- GaIn3Se3S, free-standing 2D crystal, +1.5% biaxial strain in its plane: PET-OMAD-S (machine-learned potential) lowest optical phonon frequency at Γ (imaginary shown as negative) 39.26 cm-1
- InSbS2 in P-6m2: GGA-PBEsol unit-cell parameter a 3.641 Å, length of lattice vector c 8.823 Å, density ρ 4.930 g/cm3, ⟨d_NN⟩ 2.691 Å
- cubic barium chloride, +1.5% uniaxial strain along [001], other dimensions held: GLLB-SC (remark: doubtful) electron band mass 0.44 m_e
- Sr2ZnWO6 in Fm-3m: HSE06@PBE calculated band-gap energy 4.78 eV